Task: estimate the r²SCAN result for the (102) face of tetragonal La2Ni4CuGe3 (lanthanum nickel copper germanide) (P4mm).
Answer: surface energy 1.18 J/m2

Task: estimate the r2SCAN+rVV10 result for orthorhombic Li8As2Se (Immm).
Answer: magnetic moment per atom 0.00 μB per atom